DFT results

Task: estimate the hybrid DFT (HSE06) result for a neutral Li-on-Re antisite defect (LiRe) in ReLi₂O₃ (No. 167) (supercell of 48 atoms).
Answer: largest single-site spin moment (m_max) 1.702 μ_B

Q: What does PET-OMat-S (machine-learned potential) give for substitutional Au on the Ru site (AuRu) in InRuNb₆ (No. 200) (substituted fraction x = 1/4)?
A: The substitution energy is 0.06 eV.

Q: What does WC give for the (001) surface of VLaO₄ (No. 88) (5.9 Å thick film)?
A: The calculated direct band gap is 3.402 eV.

Task: estimate the HSE03+SOC result for the (101̄0) surface of RhKTe₂ (No. 164) (17.7 Å thick film).
Answer: calculated Eg 0.37 eV

Task: estimate the optB88-vdW result for a neutral Se monovacancy (VSe) (site 4 of 4) in SnZrHf₂Se₈ (No. 10) (supercell of 24 atoms).
Answer: density of states N(E) averaged over approximately EF ± 0.4 eV 0.397 states/eV per atom

Task: estimate the WC result for the (101) surface of Ag₅HfMg₄ (No. 123) (9.4 Å thick film).
Answer: workfunction 3.36 eV

Q: What does DFT (LDA) give for a neutral Te-on-Cd antisite (site 4 of 4) in MgCd4Se2Te3 (Cm) (30-atom cell, from the pure elements) (remark: doubtful: it includes the strain energy of another functional's geometry)?
A: The E_form is 2.18 eV.

Task: estimate the DFT (r2SCAN) result for a two-dimensional crystal of W₃Ta₂S₈Se₂ (No. 8) (layer count 1).
Answer: calculated Eg 0.29 eV

Task: estimate the DFT (r2SCAN) result for NbTa₂VC₄ (No. 166).
Answer: atomic volume 10.6 Å³/atom

Task: estimate the DFT-PBEsol result for VZnO₃ (No. 63).
Answer: bulk elastic modulus 131 GPa

Task: estimate the HSEsol+SOC result for the (110) surface of TaNi2Al (Fm-3m) (8.4 Å film).
Answer: workfunction 4.57 eV

Q: What does hybrid DFT (HSE06) give for GaSbS₂ (No. 166)?
A: The calculated Eg is 0.00 eV.